Density: theory against experiment

### Sm2SiO5 (P21/c)
| source | value | notes |
|---|---|---|
| expt. | 6.36 g/cm³ | - |
| expt. | 6550 kg/m³, or 6.55 g/cm³ | - |
| r²SCANh | 6.43 g/cm³ | calculated |
| r2SCAN meta-GGA | 6.4 g/cm³ | calculated |

### K2Sn2S5 (C2/c)
| source | value | notes |
|---|---|---|
| expt. | 3.33 g/cm³ | monoclinic, X-ray |
| expt. | 3.35 g/cm³ | monoclinic, calculated from the measured cell, X-ray |
| r²SCAN+rVV10 | 3.36 g/cm³ | calculated |
| GGA-PBE | 3.14 g/cm³ | calculated |
| HSE06+D3 | 3.49 g/cm³ | calculated |

### TlPbAs3S6 (Fdd2)
| source | value | notes |
|---|---|---|
| expt. | 5.09 g/cm³ | edenharterite, calculated from X-ray cell |
| expt. | 5.13 g/cm³ | edenharterite, calculated from X-ray cell |
| r2SCAN meta-GGA | 4.88 g/cm³ | calculated |

### TaBe3 (R-3m)
| source | value | notes |
|---|---|---|
| expt. | 8.345 g/cm³ | X-ray density |
| r2SCAN meta-GGA | 8.32 g/cm³ | calculated |
| DFT-LDA | 8.68 g/cm³ | calculated |
| GGA-PBE | 8.27 g/cm³ | calculated |

### Sr(N3)2 (Fddd)
| source | value | notes |
|---|---|---|
| expt. | 2.73 g/cm³ | - |
| HSE06 hybrid DFT | 2.67 g/cm³ | calculated |
| r2SCAN meta-GGA | 2.73 g/cm³ | calculated |
| r²SCANh | 2.74 g/cm³ | calculated |

### calomel (HgCl)
| source | value | notes |
|---|---|---|
| expt. | 7.166 g/cm³ | calomel, X-ray density |
| r2SCAN meta-GGA | 6.94 g/cm³ | calculated |
| r²SCAN+D3 | 7.2 g/cm³ | calculated |
| rev-vdW-DF2 | 7.04 g/cm³ | calculated |

### CsCdBr3 (P63/mmc)
| source | value | notes |
|---|---|---|
| expt. | 4.77 g/cm³ | hexagonal |
| GGA-PBEsol | 4.779 g/cm³ | calculated |
| HSE06 hybrid DFT | 4.38 g/cm³ | calculated |
| GGA-PBE | 4.313 g/cm³ | calculated |

### alpha-quartz-type GaAsO4
| source | value | notes |
|---|---|---|
| expt. | 4.2 g/cm³ | hexagonal, calculated from X-ray cell |
| HSE06 hybrid DFT | 4.03 g/cm³ | calculated |
| GGA-PBE | 3.936 g/cm³ | calculated |